With r2SCAN+rVV10, we obtain for the cubic Ba₂MnO₆Po (110) surface (Fm3̄m) (film thickness 5.8 Å) (remark: not the ground state) a valence band maximum below the vacuum level of 4.76 eV.